Computed values

When W<sub>5</sub>RuPt<sub>4</sub> in P4/mmm is calculated with r2SCAN, the volume-normalised absorption cross-section of a small spherical particle in water over 400–700 nm is 9.3 μm²/μm³ and the volume-normalised absorption cross-section of a small spherical particle in water over 700–1350 nm is 3.5 μm²/μm³.
When Sr<sub>2</sub>Au<sub>3</sub>In<sub>4</sub>Sn in P-4m2 is calculated with r2SCAN, the volume-normalised absorption cross-section of a small spherical particle in water over 400–700 nm is 19 μm²/μm³ and the volume-normalised absorption cross-section of a small spherical particle in water over 700–1350 nm is 5.7 μm²/μm³.
When LaYRh in P2<sub>1</sub>/c is calculated with r2SCAN, the volume-normalised absorption cross-section of a small spherical particle in water over 400–700 nm is 20 μm²/μm³ and the volume-normalised absorption cross-section of a small spherical particle in water over 700–1350 nm is 6.0 μm²/μm³.
When copper ditelluride in P-3m1 is calculated with r2SCAN+rVV10, the volume-normalised absorption cross-section of a small spherical particle in water over 400–700 nm is 17 μm²/μm³ and the volume-normalised absorption cross-section of a small spherical particle in water over 700–1350 nm is 1.7 μm²/μm³.
When Ba<sub>2</sub>Cu<sub>6</sub>GaSi in R-3m is calculated with r2SCAN, the volume-normalised absorption cross-section of a small spherical particle in water over 400–700 nm is 25 μm²/μm³ and the volume-normalised absorption cross-section of a small spherical particle in water over 700–1350 nm is 6.0 μm²/μm³.
When B1 neodymium monophosphide is calculated with r2SCAN, the volume-normalised absorption cross-section of a small spherical particle in water over 400–700 nm is 12 μm²/μm³ and the volume-normalised absorption cross-section of a small spherical particle in water over 700–1350 nm is 5.7 μm²/μm³.
When SrMgPdSn<sub>2</sub> in I-4m2 is calculated with r2SCAN, the volume-normalised absorption cross-section of a small spherical particle in water over 400–700 nm is 18 μm²/μm³ and the volume-normalised absorption cross-section of a small spherical particle in water over 700–1350 nm is 10 μm²/μm³.
When RuPt in Pmmn is calculated with r2SCAN, the volume-normalised absorption cross-section of a small spherical particle in water over 400–700 nm is 6.2 μm²/μm³ and the volume-normalised absorption cross-section of a small spherical particle in water over 700–1350 nm is 1.3 μm²/μm³.
We ran r2SCAN on Nb<sub>3</sub>PN in Cmcm and found that its volume-normalised absorption cross-section of a small spherical particle in water over 400–700 nm is 14 μm²/μm³ and its volume-normalised absorption cross-section of a small spherical particle in water over 700–1350 nm is 3.9 μm²/μm³.
We ran r2SCAN on Mg<sub>2</sub>IrAu in Fm-3m and found that its volume-normalised absorption cross-section of a small spherical particle in water over 400–700 nm is 21 μm²/μm³ and its volume-normalised absorption cross-section of a small spherical particle in water over 700–1350 nm is 3.7 μm²/μm³.
When Ba<sub>3</sub>CaGa<sub>3</sub> in P6<sub>3</sub>/mmc is calculated with r2SCAN, the volume-normalised absorption cross-section of a small spherical particle in water over 400–700 nm is 16 μm²/μm³ and the volume-normalised absorption cross-section of a small spherical particle in water over 700–1350 nm is 4.8 μm²/μm³.
We ran r2SCAN on Ca3Ni2Zn9 in Immm and found that its volume-normalised absorption cross-section of a small spherical particle in water over 400–700 nm is 19 μm²/μm³ and its volume-normalised absorption cross-section of a small spherical particle in water over 700–1350 nm is 4.3 μm²/μm³.
When In3Ga2 in P4/mbm is calculated with r2SCAN, the volume-normalised absorption cross-section of a small spherical particle in water over 400–700 nm is 4.0 μm²/μm³ and the volume-normalised absorption cross-section of a small spherical particle in water over 700–1350 nm is 0.98 μm²/μm³.
When La2Pd4InSi3 in P-4m2 is calculated with r2SCAN, the volume-normalised absorption cross-section of a small spherical particle in water over 400–700 nm is 26 μm²/μm³ and the volume-normalised absorption cross-section of a small spherical particle in water over 700–1350 nm is 7.1 μm²/μm³.
We ran r2SCAN on Sc<sub>2</sub>PdZn in Fm-3m and found that its volume-normalised absorption cross-section of a small spherical particle in water over 400–700 nm is 25 μm²/μm³ and its volume-normalised absorption cross-section of a small spherical particle in water over 700–1350 nm is 9.8 μm²/μm³.
We ran r2SCAN+rVV10 on MgSb<sub>2</sub> in Immm and found that its volume-normalised absorption cross-section of a small spherical particle in water over 400–700 nm is 11 μm²/μm³ and its volume-normalised absorption cross-section of a small spherical particle in water over 700–1350 nm is 4.0 μm²/μm³.
When LaPdPt in Cmcm is calculated with r2SCAN, the volume-normalised absorption cross-section of a small spherical particle in water over 400–700 nm is 13 μm²/μm³ and the volume-normalised absorption cross-section of a small spherical particle in water over 700–1350 nm is 5.3 μm²/μm³.
We ran r2SCAN on La<sub>3</sub>Ru<sub>2</sub>B<sub>2</sub>N<sub>3</sub> in I4/mmm and found that its volume-normalised absorption cross-section of a small spherical particle in water over 400–700 nm is 23 μm²/μm³ and its volume-normalised absorption cross-section of a small spherical particle in water over 700–1350 nm is 7.0 μm²/μm³.
We ran r2SCAN on Mg<sub>2</sub>NiRhGe<sub>2</sub> in Ibam and found that its volume-normalised absorption cross-section of a small spherical particle in water over 400–700 nm is 22 μm²/μm³ and its volume-normalised absorption cross-section of a small spherical particle in water over 700–1350 nm is 7.7 μm²/μm³.
When Ba<sub>3</sub>RhPt<sub>6</sub>B<sub>2</sub> in R-3m is calculated with r2SCAN, the volume-normalised absorption cross-section of a small spherical particle in water over 400–700 nm is 18 μm²/μm³ and the volume-normalised absorption cross-section of a small spherical particle in water over 700–1350 nm is 5.0 μm²/μm³.
We ran r2SCAN on Ag<sub>2</sub>F<sub>5</sub> in C2/c and found that its volume-normalised absorption cross-section of a small spherical particle in water over 400–700 nm is 41 μm²/μm³ and its volume-normalised absorption cross-section of a small spherical particle in water over 700–1350 nm is 17 μm²/μm³.
We ran r2SCAN on Ti<sub>3</sub>Ni<sub>5</sub> in Ibam and found that its volume-normalised absorption cross-section of a small spherical particle in water over 400–700 nm is 9.0 μm²/μm³ and its volume-normalised absorption cross-section of a small spherical particle in water over 700–1350 nm is 4.0 μm²/μm³.
When ScMg4Pt15 in P4/mmm is calculated with r2SCAN, the volume-normalised absorption cross-section of a small spherical particle in water over 400–700 nm is 12 μm²/μm³ and the volume-normalised absorption cross-section of a small spherical particle in water over 700–1350 nm is 4.4 μm²/μm³.
When YNi<sub>2</sub>Zn in P6<sub>3</sub>/mmc is calculated with r2SCAN, the volume-normalised absorption cross-section of a small spherical particle in water over 400–700 nm is 21 μm²/μm³ and the volume-normalised absorption cross-section of a small spherical particle in water over 700–1350 nm is 5.4 μm²/μm³.